SiMe2(NMe2)2 adsorbed on bare TiN(100), coverage 0.86 per nm², intact by rev-vdW-DF2 => shortest N_ads–Ti_surf bond distance 2.53 Å
N* on clean rutile TiO₂(110), coverage 0.87 per nm² by r2SCAN+rVV10 (remark: at best metastable, as a reacted form is lower in r2SCAN+rVV10) => shortest N_ads–Ti_surf bond distance 2.10 Å, shortest N_ads–O_surf bond distance 1.38 Å